First-principles data

According to PBEsol on r²SCAN+rVV10 geometries, an MFM capacitor at V = 0 (film: Pca21 HfO<sub>2</sub> (001), both electrodes: Mo (110)) (8 cation planes thick, bcc Mo strained to fit the film, abrupt single-domain model, polarization counted from cubic fluorite) (remark: the same calculation in r2SCAN+rVV10 missed its lab check; includes any change in the interface's bonding) has a change in the electron barrier on polarization switching (pointing away from the electrode minus toward it) of -0.42 eV.
At the PBEsol on r²SCAN+rVV10 geometries level, an MFM capacitor at V = 0 (film: Pca21 HfO<sub>2</sub> (111), both electrodes: Ru (0001)) (6 cation planes thick, hcp Ru strained to fit the film, abrupt single-domain model, polarization counted from cubic fluorite, with 1/2 H added for each outermost cation at its top interface, at the bottom electrode) (remark: the same calculation in r2SCAN+rVV10 missed its lab check; includes any change in the interface's bonding) shows a change in the electron barrier on polarization switching (pointing away from the electrode minus toward it) of -0.19 eV.
According to RPBE on r²SCAN+rVV10 geometries, a wurtzite-phase Al<sub>0.86</sub>B<sub>0.14</sub>N (0001) layer between two grounded N-terminated NbN (111) contacts (8 cation planes thick, ordered alloy with zigzag chains of the rarer cation, rock-salt NbN strained to fit the film, single domain) (remark: the same calculation in r2SCAN+rVV10 missed its lab check; an electrode reconstructed; an interface reacted; includes any change in the interface's bonding) has a change in the electron barrier on polarization switching (pointing away from the electrode minus toward it) of 0.94 eV.
At the RPBE on r²SCAN+rVV10 geometries level, a shorted capacitor of polar (Pca21) Hf0.5Zr0.5O2 (001) between Rh(110) electrodes (8 cation planes thick, ordered alloy, fcc Rh strained to fit the film, abrupt single-domain model, polarization counted from cubic fluorite) (remark: the same calculation in r2SCAN+rVV10 missed its lab check; includes any change in the interface's bonding) shows a change in the electron barrier on polarization switching (pointing away from the electrode minus toward it) of -0.40 eV.
According to LDA on r²SCAN+rVV10 geometries, (0001)-oriented wurtzite Al<sub>0.67</sub>Sc<sub>0.33</sub>N sandwiched between bottom Pt(111) and top Au(111) in short circuit (8 cation planes thick, ordered alloy with zigzag chains of the rarer cation, fcc Pt and fcc Au strained to fit the film, abrupt single-domain model, at the bottom electrode) (remark: the same calculation in r2SCAN+rVV10 missed its lab check; includes any change in the interface's bonding) has a change in the electron barrier on polarization switching (pointing away from the electrode minus toward it) of -0.31 eV.
At the RPBE on r²SCAN+rVV10 geometries level, a metal-ferroelectric-metal stack of (111)-oriented Pca2_1 Hf<sub>0.5</sub>Zr<sub>0.5</sub>O<sub>2</sub> and Ir(111) electrodes at zero bias (6 cation planes thick, ordered alloy, fcc Ir strained to fit the film, abrupt single-domain model, polarization counted from cubic fluorite, with 1/2 O added for each outermost cation at its top interface, at the top electrode) (remark: the same calculation in r2SCAN+rVV10 missed its lab check; includes any change in the interface's bonding) shows a change in the electron barrier on polarization switching (pointing away from the electrode minus toward it) of 0.24 eV.
According to r²SCAN+rVV10, an MFM capacitor at V = 0 (film: Pca21 Hf<sub>0.5</sub>Zr<sub>0.5</sub>O<sub>2</sub> (001), both electrodes: Mo (110)) (8 cation planes thick, ordered alloy, bcc Mo strained to fit the film, abrupt single-domain model, polarization counted from cubic fluorite, with Ta in place of all the outermost cations and 1/2 O added for each outermost cation at its top interface, at the bottom electrode) (remark: this method missed its lab check; includes any change in the interface's bonding) has a change in the electron barrier on polarization switching (pointing away from the electrode minus toward it) of 0.10 eV and an effective screening length of 0.009 Å.
According to PBEsol on r²SCAN+rVV10 geometries, a shorted capacitor of wurtzite Al0.67Sc0.33N (0001) on Pt(111) and under Ti(0001) (8 cation planes thick, ordered alloy with zigzag chains of the rarer cation, fcc Pt and hcp Ti strained to fit the film, single domain, at the top electrode) (remark: the same calculation in r2SCAN+rVV10 missed its lab check; an electrode reconstructed; an interface reacted; includes any change in the interface's bonding) has a change in the electron barrier on polarization switching (pointing away from the electrode minus toward it) of 0.27 eV.
At the LDA on r²SCAN+rVV10 geometries level, a short-circuited WSi<sub>2</sub>(110)/wurtzite Al<sub>0.86</sub>B<sub>0.14</sub>N(0001)/WSi<sub>2</sub>(110) capacitor (8 cation planes thick, ordered alloy with zigzag chains of the rarer cation, tetragonal WSi2 strained to fit the film, single domain) (remark: the same calculation in r2SCAN+rVV10 missed its lab check; an interface reacted; includes any change in the interface's bonding) shows a change in the electron barrier on polarization switching (pointing away from the electrode minus toward it) of 0.48 eV.
According to PBEsol on r²SCAN+rVV10 geometries, a shorted capacitor of polar (Pca21) Hf0.5Zr0.5O2 (001) between O-ended RuO2(100) electrodes (8 cation planes thick, ordered alloy, rutile RuO2 strained to fit the film, abrupt single-domain model, polarization counted from cubic fluorite, with 1/2 O removed and 1/2 F added for each outermost cation at its top interface, at the bottom electrode) (remark: the same calculation in r2SCAN+rVV10 missed its lab check; an electrode reconstructed; sensitive to spin; includes any change in the interface's bonding) has a change in the electron barrier on polarization switching (pointing away from the electrode minus toward it) of 1.46 eV.
According to TASK on r²SCAN+rVV10 geometries, an MFM capacitor at V = 0 (film: Pca21 Hf<sub>0.5</sub>Zr<sub>0.5</sub>O<sub>2</sub> (001), both electrodes: W (110)) (8 cation planes thick, ordered alloy, bcc W strained to fit the film, abrupt single-domain model, polarization counted from cubic fluorite) (remark: the same calculation in r2SCAN+rVV10 missed its lab check; includes any change in the interface's bonding) has a change in the electron barrier on polarization switching (pointing away from the electrode minus toward it) of -0.51 eV.
At the r²SCAN+rVV10 level, a short-circuited capacitor of wurtzite Al<sub>0.67</sub>Sc<sub>0.33</sub>N (0001) between a Pt(111) bottom electrode and a W(110) top electrode (8 cation planes thick, ordered alloy with zigzag chains of the rarer cation, fcc Pt and bcc W strained to fit the film, abrupt single-domain model, at the top electrode) (remark: this method missed its lab check; an electrode reconstructed; includes any change in the interface's bonding) shows a change in the electron barrier on polarization switching (pointing away from the electrode minus toward it) of -0.42 eV and an effective screening length of -0.017 Å.
At the RPBE on r²SCAN+rVV10 geometries level, a wurtzite-phase Al<sub>0.75</sub>Y<sub>0.25</sub>N (0001) layer between two grounded Hf-terminated HfN (111) contacts (8 cation planes thick, ordered alloy with zigzag chains of the rarer cation, rock-salt HfN strained to fit the film, abrupt single-domain model) (remark: the same calculation in r2SCAN+rVV10 missed its lab check; includes any change in the interface's bonding) shows a change in the electron barrier on polarization switching (pointing away from the electrode minus toward it) of -0.49 eV.
According to LDA on r²SCAN+rVV10 geometries, the short-circuited TiB<sub>2</sub>/wz-Ga<sub>0.67</sub>Sc<sub>0.33</sub>N/TiB<sub>2</sub> heterostructure (Ti-terminated electrodes, all layers (0001)-oriented) (8 cation planes thick, ordered alloy with zigzag chains of the rarer cation, AlB2-type TiB2 strained to fit the film, single domain) (remark: the same calculation in r2SCAN+rVV10 missed its lab check; the electrode is strained by up to 5.3%; an interface reacted; rough, as the potential in the film isn't linear; includes any change in the interface's bonding) has a change in the electron barrier on polarization switching (pointing away from the electrode minus toward it) of -0.34 eV.
According to RPBE on r²SCAN+rVV10 geometries, a T-phase (P4mm) PbZr<sub>0.5</sub>Ti<sub>0.5</sub>O<sub>3</sub> (001) layer between two grounded Rh (001) contacts (16 cation planes thick, ending in (Zr,Ti)O2 below and PbO above, ordered alloy, fcc Rh strained to fit the film, single domain, at the bottom electrode) (remark: the same calculation in r2SCAN+rVV10 missed its lab check; the electrode is strained by up to 6.0%; an interface reacted; includes any change in the interface's bonding) has a change in the electron barrier on polarization switching (pointing away from the electrode minus toward it) of 0.68 eV.
According to PBEsol with a finer k-mesh on r²SCAN+rVV10 geometries, a wurtzite-phase Al<sub>0.86</sub>Sc<sub>0.14</sub>N (0001) layer between two grounded N-terminated VN (111) contacts (8 cation planes thick, ordered alloy with zigzag chains of the rarer cation, rock-salt VN strained to fit the film, abrupt single-domain model) (remark: the same calculation in r2SCAN+rVV10 missed its lab check; an electrode reconstructed; includes any change in the interface's bonding) has a change in the electron barrier on polarization switching (pointing away from the electrode minus toward it) of -0.14 eV.